Computed values

| Formula | Symmetry | System | Theory | Result |
|---|---|---|---|---|
| YIn2Sn2 | Cmcm | - | r2SCAN | abs. cross section per particle volume (small sphere in water, 400–700 nm) 11 μm²/μm³; abs. cross section per particle volume (small sphere in water, 700–1350 nm) 2.7 μm²/μm³ |
| Ti3AgN | No. 63 | - | r2SCAN | V/N 14.2 Å³ per atom |
| Ba<sub>3</sub>(BO<sub>3</sub>)As | P6<sub>3</sub>/mmc | - | r2SCAN | absolute value of the nuclear quadrupole coupling constant of arsenic 13.6 MHz; highest NQR transition frequency for As 6.81 MHz; principal EFG component V<sub>zz</sub> at the O site -5.50 ×10²¹ V/m²; (V<sub>xx</sub> − V<sub>yy</sub>)/V<sub>zz</sub> at the O site 0.68; absolute value of the nuclear quadrupole coupling constant of oxygen 3.40 MHz; highest NQR transition frequency for O 0.949 MHz |
| SrPb<sub>2</sub>SnCl<sub>8</sub> | Pmmm | - | r2SCAN+rVV10 shifted to the HSE06 gap | refractive index n (λ → ∞) 2.03; optical permittivity ε<sub>opt</sub> 4.13; real refractive index (589 nm) 2.10; long-wavelength refractive-index anisotropy 0.004; birefringence at a wavelength of 589 nm 0.005; Abbe coefficient 22 |
| CaAl<sub>2</sub>Br<sub>8</sub> | C2/m | - | r2SCAN+rVV10 | ΔE<sub>hull</sub> 0.0 meV per atom; cohesive energy E<sub>c</sub> 3.50 eV/atom; mass density 3.37 g cm⁻³ |
| CsInMo<sub>2</sub>O<sub>8</sub> | P-3m1 | - | r2SCAN | Mo–O nearest-neighbor distance 1.72 Å; In–O nearest-neighbor distance 2.13 Å; Cs–O nearest-neighbor distance 3.26 Å |
| Ti4Co5Ga | P4/mmm | - | r2SCAN | net magnetic moment μ 0.40 μ_B/atom |
| HfGa<sub>2</sub> | Imma | - | r2SCAN | ρλ along the worst axis 37.0 ×10⁻¹⁶ Ω m² |
| CaRh<sub>5</sub>As<sub>2</sub> | Immm | - | r2SCAN | ε<sub>2</sub> at 0.5 eV excluding the intraband (Drude) term 61; ε<sub>2</sub> at 0.75 eV excluding the intraband (Drude) term 50; ε<sub>2</sub> at 1 eV excluding the intraband (Drude) term 44; ε<sub>2</sub> at 1.25 eV excluding the intraband (Drude) term 31; ε<sub>2</sub> at 1.5 eV excluding the intraband (Drude) term 29; ε<sub>2</sub> at 2 eV excluding the intraband (Drude) term 20 |
| W<sub>2</sub>RuB<sub>2</sub> | Immm | 99Ru Mössbauer spectroscopy | r2SCAN | isomeric shift of ruthenium referred to Ru metal -0.10 mm/s; Ru quadrupole coupling constant 0.45 mm/s; principal EFG component V<sub>zz</sub> at the Ru site 5.76 ×10²¹ V/m²; (V<sub>xx</sub> − V<sub>yy</sub>)/V<sub>zz</sub> at the Ru site 0.22 |
| Ba<sub>2</sub>HfO<sub>2</sub>S<sub>2</sub> | I4/mmm | - | r2SCAN | CBM effective mass 0.75 m_0 |
| C<sub>18</sub>H<sub>9</sub>N<sub>5</sub> | P-1 | - | r2SCAN+rVV10 | mean Bader atomic volume of carbon 9.8 Å3; mean Bader atomic volume of hydrogen 5.4 Å3; mean Bader atomic volume of nitrogen 19.6 Å3 |
| UAuGe | P63/mmc | - | r2SCAN | reflectance at 450 nm 45 %; reflectance at 550 nm 50 %; reflectance at 633 nm 52 %; reflectance at 650 nm 51 % |
| Ba<sub>3</sub>Ti<sub>20</sub>O<sub>40</sub> | C2/m | - | r2SCAN+U shifted to the HSE06 gap | refractive index n (λ → ∞) 2.51; optical permittivity ε<sub>opt</sub> 6.29; long-wavelength refractive-index anisotropy 0.751; birefringence at a wavelength of 589 nm 1.685; threshold energy for direct absorption of 1 per micrometer 1.32 eV; calculated blueshift of the absorption onset from the bandgap 0.02 eV |
| Pt<sub>6</sub>AuZn<sub>5</sub> | Immm | - | r2SCAN | Pt 5d electron count per atom (filled states) 9.3; occupied Pt 5d band center relative to the Fermi level -3.15 eV; Au 5d electron count per atom (filled states) 9.7; occupied Au 5d band center relative to the Fermi level -4.64 eV; Zn 3d electron count per atom (filled states) 10; occupied Zn 3d band center relative to the Fermi level -7.28 eV |
| Zr6FeAl2H10 | P-62c | - | r2SCAN | V/N 10.7 Å³ per atom |